DFT results

Si(100)-(2×1) with coadsorbed OH and H (one pair per dimer, all OH along one edge of the dimer row), band of the bend of OH bonded to Si (3 modes per cell) at the reacting site before the step O-H* + HfCl4 → O-HfCl3* + HCl, A$_{cell}$ = 1.2 nm² by r2SCAN+rVV10 => harmonic vibrational frequency of the band's lowest mode 875 cm⁻¹, highest harmonic frequency in the band 909 cm⁻¹, harmonic IR band position for out-of-plane polarization 893 cm⁻¹, harmonic wavenumber for an electric field parallel to the surface 901 cm⁻¹